monoclinic Hf2 S6 Zr1 (space group No. 12); r2SCAN+rVV10 (remark: without LO-TO splitting); highest Γ-point phonon frequency 337 cm^-1
orthorhombic Ba3 O6 V1 (space group No. 36); r2SCAN meta-GGA (remark: has imaginary modes; without LO-TO splitting); highest Γ-point phonon frequency 836 cm^-1
hexagonal Ca1 P2 Sn2 (space group No. 194); r2SCAN+rVV10 (remark: has imaginary modes; without LO-TO splitting); highest Γ-point phonon frequency 332 cm^-1
hexagonal tungsten dinitride (WN2) (space group No. 181); r2SCAN meta-GGA (remark: without LO-TO splitting); highest Γ-point phonon frequency 1199 cm^-1